DFT results

We ran r²SCAN on HSE06 geometries on the B_Si–Va_N complex in sinoite (Si2N2O) (charge -1, spin 1/2, about C1 symmetry, nucleus: O with 2 Si at 1.61 to 1.65 Å, 4.71 Å from the atom with the most spin) (remark: this charge is never the stable one) and found that its nuclear quadrupole coupling constant of ¹⁷O is -4.64 MHz and its N↑ − N↓ in the atom's Voronoi cell is 0.036 electrons.
When a Ru atom (bonded to 10 C) of intact adsorbed Ru(EtCp)2 on Ru(0001) with one hcp-bound O atom per four top-layer Ru atoms (2×2 periodicity) (surface coverage 0.99 nm⁻²) is calculated with PBEsol ΔSCF on r²SCAN+rVV10 geometries (remark: not checked against measurements; less sure for a transition metal in a compound), the core-level Ru 3d5/2 binding-energy shift (relative to Ru bonded to 10 C in gaseous Ru(EtCp)2, after adding the adsorbate-free surface's work function) is -0.12 eV.
We ran hybrid DFT (HSE06) on the N_O defect in rutile SnO2 (charge +2, spin 1/2, about C1 symmetry, nucleus: Sn with 6 O at 1.99 to 2.29 Å, 3.3 Å from the atom with the most spin) (remark: this charge is never the stable one; the isotropic part lacks core polarization) and found that its a_iso(¹¹⁹Sn) is -80.1 MHz and its ¹¹⁹Sn dipolar hyperfine coupling T (A∥ = a_iso + 2T) is -11.3 MHz.
We ran RPBE on r²SCAN+rVV10 geometries on isolated lithium atom on a free-standing hexagonal BN monolayer with a divacancy (remark: the same calculation in r2SCAN+rVV10 missed its lab check) and found that its maximum binding energy over all sites, relative to the free atom (positive = bound) is 4.37 eV, its penetration transition-state energy vs. free atom is -3.84 eV, its ΔE_min (ref. adatom on pristine sheet) is -4.44 eV and its energy difference between the penetration transition state and an adatom on the pristine sheet, positive if the transition state is higher is -3.90 eV.
When an O atom (bonded to 2 In and 2 Zn at 1.97 to 2.19 Å) in amorphous In-Ga-Zn oxide (In:Ga:Zn = 5:1:3) (defect-free, quenched sample 3) is calculated with HSE06 on r²SCAN geometries (remark: such values missed their lab check; a learned potential made the glass), the C_Q(¹⁷O) is 1.57 MHz.
When gaseous YMe (name: methylyttrium) is calculated with PBE0-D3(BJ)//ωB97X-D3(BJ) (remark: not checked against measurements), the IE_v is 5.98 eV and the ionization energy (adiabatic) is 5.96 eV.
We ran r²SCAN+rVV10 on the reaction AsH3(g) → AsH2* + H* (dissociative adsorption; AsH2 goes to the Si atom and H to the C atom) at the two atoms of one dimer (bare Si and bare C) on adsorbate-free Si(001)-(2×1) (lateral cell area of 2.36 nm²) (remark: this method missed its lab check on barriers) and found that its transition-state energy relative to the adsorbed state is 0.62 eV, its ETS relative to separated reactants is -0.11 eV and its barrier for the reverse reaction is 2.48 eV.
When an In atom (bonded to 6 O; 3.61 Å from the defect) at an O vacancy (charge +2; the missing O was bonded to 3 In and 1 Ga; nearest metals In at 2.1 Å, Ga at 2.3 Å, In at 2.5 Å, In at 3.0 Å and Ga at 3.3 Å) in amorphous InGaZnO4 is calculated with DFT (r2SCAN) (remark: not checked against measurements; a learned potential made the glass; includes a lasting rearrangement of the glass; without the cell's charged background, about 0.2 eV higher per unit of positive charge; with the core hole its sign may differ), the initial-state contribution to the In 1s binding energy shift from the average over In atoms in the defect-free film is 0.10 eV and the In 1s binding energy shift in the initial-state approximation, relative to the same atom without the defect is 0.28 eV.
We ran DFT (LDA) on sphalerite-type AlN with 4.17% Mg occupancy of the cation sites and 4.17% O occupancy of the anion sites (no applied stress, one SQS realization with cell contents Al46Mg2N46O2) (remark: the same calculation in HSE06 missed its lab check) and found that its calculated band gap (counting any defect levels) is 3.02 eV.
We ran PBE0-D3(BJ) on gaseous Ca(dmap)2 (dmap: 1-dimethylamino-2-propoxo) and found that its electric dipole moment is 4.13 D, its E(HOMO) is -5.83 eV, its calculated E_LUMO − E_HOMO is 5.36 eV, its vibrational zero-point energy is 898.5 kJ mol⁻¹, its standard molar entropy at 298 K is 603 J/(mol K) and its harmonic vibrational frequency of the most intense IR band is 2988 cm⁻¹.
When SiN adsorbed on the Si-terminated CoSi2(111) surface is calculated with optB88-vdW//rev-vdW-DF2 (remark: the same calculation in rev-vdW-DF2 missed its lab check), the formation energy referenced to gas-phase NH3, SiH4 and H2 is 0.13 eV.
When gaseous InMe(tBu) (name: (tert-butyl)(methyl)indium) is calculated with CCSD(T)//ωB97X-D3(BJ) (remark: not checked against measurements), the IE_v is 6.51 eV, the ionization energy (adiabatic) is 5.68 eV, the vertical electron affinity EA_v is 1.06 eV, the EA (adiabatic) is 1.44 eV and the negative-ion vertical detachment energy is 1.62 eV.
We ran ωB97M-V//ωB97X-D3(BJ) on gaseous TiClBr⁻ (quartet, anion of: bromochlorotitanium) (remark: a ground state's spin is unsure; the ion may have a lower form) and found that its change in electronic energy from quartet to doublet is -0.13 eV.
When tetrakis(dimethylamido)hafnium adsorbed on a full inhibitor layer of pyridine (bound by pyridine → C5H4N* + ½ H2; 4.7 per nm²) on bare tungsten(110) (slab cell with a surface area of 1.48 nm²) is calculated with transition-state theory on optB88-vdW//r²SCAN+rVV10 (remark: not checked against measurements; with estimated vibrations), the decadic logarithm of the molecular desorption rate constant in s⁻¹ at 150 °C is 10.4 and the decadic logarithm of the molecular desorption rate constant in s⁻¹ at 250 °C is 12.0.
When the gas-phase reaction AlCl2(OMe) → AlHCl2 + HCHO is calculated with CCSD(T)//PBE0-D3(BJ) (remark: not checked against measurements; the saddle lies below the separated products), the HTS − H_reactants at 298 K, single step is 185.1 kJ mol⁻¹.
When single Al atom on freestanding h-BN monolayer with a 21.8° tilt grain boundary of pentagon-heptagon (5-7) pairs containing B-B bonds is calculated with RPBE on r²SCAN+rVV10 geometries (remark: the same calculation in r2SCAN+rVV10 missed its lab check), the maximum binding energy over all sites, relative to the free atom (positive = bound) is 0.81 eV, the penetration transition-state energy vs. free atom is 2.23 eV, the ΔE_min (ref. adatom on pristine sheet) is -0.86 eV and the energy difference between the penetration transition state and an adatom on the pristine sheet, positive if the transition state is higher is 2.19 eV.
We ran r²SCAN+rVV10 on a Cl atom (bonded to Sn; one of 4 alike) of gaseous tin tetrachloride (SnCl4) (single molecule in vacuum) and found that its bond distance R(Cl–Sn) is 2.30 angstrom.
We ran HISS on interstitial H near the interface of SiO2 on Si0.5Ge0.5(001) strained to Si (2.1 Å into the Si0.5Ge0.5 from interface 1, bonded to 2 Si at charge +1, bonded to 1 Si at charge -1, Fermi level at the VBM of Si0.5Ge0.5, against H2 molecules) (remark: one site in one model; its depth differs with its charge; not checked against measurements) and found that its E_form(q = -1) is 1.85 eV.
When the Nb_Hf–Va_O complex in monoclinic HfO2 (on O bonded to 4 Hf at 2.20 Å on average, magnetization 1 μB per cell at charge 0 and 2 μB per cell at charge -1) is calculated with DD-r²SCAN (remark: such barriers missed their lab check, and real ones can be far lower), the classical electron-capture energy barrier from the crossing of the configuration-coordinate curves, initial charge 0 is 0.20 eV and the electron capture barrier from Marcus theory (initial charge state 0) is 0.18 eV.
We ran r²SCAN-D4//PBE0-D3(BJ) on the gas-phase reaction AlF(OH)2 → AlF(OH) + OH (remark: not checked against measurements) and found that its bond strength as the dissociation enthalpy at T = 298 K is 514.3 kJ mol⁻¹.
When an O atom (bonded to 1 In, 1 Ga and 1 Zn; 2.97 Å from the defect) at interstitial H (charge -1; as H on metal; nearest metals In at 1.9 Å, In at 2.1 Å, In at 3.0 Å, Zn at 3.3 Å and Ga at 3.6 Å) in a-InGaZnO (In:Ga:Zn = 4:2:3) is calculated with DFT (r2SCAN) (remark: not checked against measurements; a learned potential made the glass; usually not the lowest form at this charge; without the cell's charged background, about 0.2 eV higher per unit of positive charge; with the core hole its sign may differ), the initial-state contribution to the O 1s binding energy shift from the average over O atoms in the defect-free film is -0.11 eV and the O 1s binding energy shift in the initial-state approximation, relative to the same atom without the defect is -0.03 eV.
When an H-occupied O vacancy in amorphous Ga-Zn oxide with Ga:Zn = 1:5 (avg. over sites) is calculated with DD-PBE0 + transition-state theory with r²SCAN prefactors (remark: a learned potential made the glass; not checked against measurements), the log10 of the hop rate (s⁻¹) for the lowest-barrier H jump between metal atoms, charge state +1, 100 °C is -6.2, the log10 of the hop rate (s⁻¹) for the lowest-barrier H jump between metal atoms, charge state +1, 250 °C is -0.6 and the log10 of the hop rate (s⁻¹) for the lowest-barrier H jump between metal atoms, charge state +1, 400 °C is 2.6.
When the reaction SbH3(g) → SbH2* + H* (dissociative adsorption) at the two atoms of one dimer (bare Si and bare Si) on otherwise H-covered Si(001)-2×1 (2.36 nm² cell) is calculated with transition-state theory on HSE06-D3(BJ)//r²SCAN+rVV10 (remark: r2SCAN+rVV10 missed its lab check on barriers), the log10 of the rate constant in s⁻¹ from the adsorbed state at 400 °C is 9.8, the log10 of the rate constant in s⁻¹ from the adsorbed state at 600 °C is 10.5, the log10 of the rate constant in s⁻¹ from the adsorbed state at 800 °C is 11.0 and the log10 of the rate constant in s⁻¹ from the adsorbed state at 1000 °C is 11.3.
When the reaction Ru(C5H5)(CO)2* + H2 → RuH(CO)2* + CpH on amorphous SiO2 with 4.1 OH per nm², carrying the product of O-H* + RuCpEt(CO)2 → O-Ru(C5H5)(CO)2* + C2H6 (A = 1.45 nm², P = 10 Pa) is calculated with transition-state theory on r²SCAN+rVV10 (remark: not checked against measurements; one patch of a glass that a learned potential made; other bonds change too; the precursor's own reaction is doubtful; the slab has a lower form; with estimated vibrations), the common logarithm of the net per-site reaction rate in s⁻¹ at 150 °C, competition from other reactions ignored is -18.7, the common logarithm of the net per-site reaction rate in s⁻¹ at 250 °C, competition from other reactions ignored is -14.4, the common logarithm of the net per-site reaction rate in s⁻¹ at 350 °C, competition from other reactions ignored is -11.5 and the common logarithm of the net per-site reaction rate in s⁻¹ at 450 °C, competition from other reactions ignored is -9.3.